Computed values

Within SevenNet-0 (machine-learned potential), a sheet of SnS is found to have a softest optical mode frequency at q = 0 (negative if unstable) of 45.26 cm⁻¹. Within DFT (LDA), L10 NiCu (P4/mmm) is found to have a softest optical mode frequency at q = 0 (negative if unstable) of 205.3 cm⁻¹. Ti2SiGe (P-6m2, no. 187) ((0001) in-plane biaxial strain of -2.4%) was studied in DFT-r2SCAN, where its softest optical mode frequency at q = 0 (negative if unstable) equals 185.4 cm⁻¹. TiN ((001) in-plane biaxial strain of -0.75%) was studied in r²SCAN+rVV10, where its softest optical mode frequency at q = 0 (negative if unstable) equals 521.7 cm⁻¹. MgZn4SnO6 (P3m1, no. 156) was studied in MACE-MPA-0 (machine-learned potential), where its softest optical mode frequency at q = 0 (negative if unstable) equals 14.73 cm⁻¹. Within MACE-MPA-0 (machine-learned potential), AgCu2Sn (F-43m, no. 216) is found to have a softest optical mode frequency at q = 0 (negative if unstable) of 85.63 cm⁻¹. Within Tersoff (force field), SiGe (Pmma, no. 51) (sheared by +3.6% between the [010] and [100] axes) is found to have a softest optical mode frequency at q = 0 (negative if unstable) of 179.0 cm⁻¹. Within SevenNet-0 (machine-learned potential), HfZr2NbO8 (Cm, no. 8) is found to have a softest optical mode frequency at q = 0 (negative if unstable) of 48.60 cm⁻¹. RbScF4 (P4/mbm, no. 127) (fixed RbAlF4 cell) was studied in DFT-PBE, where its softest optical mode frequency at q = 0 (negative if unstable) equals -125.1 cm⁻¹, its average high-frequency dielectric constant equals 2.391, its static refractive index n(0) averaged over directions equals 1.546 and its optical anisotropy Δn (ne − no) equals 0.013. Within DFT (LDA), Te-I (external pressure of 1.5 GPa) is found to have a softest optical mode frequency at q = 0 (negative if unstable) of 80.03 cm⁻¹. Within DFT-PBEsol, antiperovskite Ti3InN (+0.75% [110] uniaxial strain) is found to have a softest optical mode frequency at q = 0 (negative if unstable) of 154.8 cm⁻¹. Within PET-OMat-S (machine-learned potential), α-WC (fixed WN cell) is found to have a softest optical mode frequency at q = 0 (negative if unstable) of 557.9 cm⁻¹. CsNaSnF6 (P3m1) was studied in SevenNet-l3i5 (machine-learned potential), where its softest optical mode frequency at q = 0 (negative if unstable) equals -29.49 cm⁻¹. Within MACE-MPA-0+D3(BJ) (machine-learned potential), ScIn3N4 (Pm-3m, no. 221) ((001) in-plane biaxial strain of -4.5%) is found to have a softest optical mode frequency at q = 0 (negative if unstable) of -157.2 cm⁻¹. Within r²SCAN+SOC, wurtzite CdSe (P63mc) is found to have a softest optical mode frequency at q = 0 (negative if unstable) of 33.94 cm⁻¹. Li2InAl (Fm-3m, no. 225) (fixed Li2AgAl cell) was studied in PET-MAD-S 1.6 (machine-learned potential), where its softest optical mode frequency at q = 0 (negative if unstable) equals 171.2 cm⁻¹.